| Crystal | System | Method | Remark | Result |
|---|---|---|---|---|
| amorphous phase of InGaZnO4 (270 K/ps quench) | hydroxyl's O at interstitial H (charge -1; with two electrons trapped on metals) | r2SCAN ΔSCF | a learned potential made the glass; some sites may ionize in a larger cell; some sites aren't minima in HSE06; most sites include a lasting rearrangement of the glass; most sites are probably less stable than at charge +1 | scatter (1σ) of the core-level O 1s binding-energy shift (over 34 sites) 0.53 eV |
| amorphous In-Zn oxide (In:Zn = 1:5) | hydroxyl's O at interstitial H (charge -1; with two electrons trapped on metals) | LAK ΔSCF on r2SCAN geometries | a learned potential made the glass; most sites may ionize in a larger cell; some sites include a lasting rearrangement of the glass; most sites are probably less stable than at charge +1 | scatter (1σ) of the core-level O 1s binding-energy shift (over 24 sites) 0.51 eV |
| amorphous Ga-Zn mixed oxide with a molar Ga-to-Zn ratio of 5:1 | O atom (of those within 4 Å) whose 1s level changes most at an O vacancy holding one H (charge +1) | r2SCAN ΔSCF | not checked against measurements; a learned potential made the glass; some sites include a lasting rearrangement of the glass | scatter (1σ) of the core-level O 1s binding-energy shift (over 24 sites) 0.56 eV |